Computed values

HSE06+D3(BJ) predicts that an O dangling bond (backed by three Hf) with F in place of the O near the interface of amorphous HfO2 on monolayer WS2 (z = 1.5 Å into amorphous HfO2, with z = 0 at interface 2) (remark: one site in one model; not checked against measurements) has a passivation reaction energy (negative if exothermic) exchanging atoms with F2 molecules and O2 molecules (Fermi level at mid-gap of monolayer WS2) of -2.49 eV.